Compound; Case; Theory; Remark; Oxygen-17 quadrupolar coupling C_Q [MHz]
low-density amorphous InGaZnO4 (5.24 g/cm³); "O atom (bonded to 1 In and 2 Ga; 2.91 Å from the defect) at interstitial H (charge +1; as a hydroxyl; nearest metals Zn at 2.4 Å, In at 2.5 Å, In at 2.7 Å, In at 2.7 Å and Zn at 3.6 Å)"; HSE06 on r2SCAN geometries; "such values missed their lab check; a learned potential made the glass"; 5.20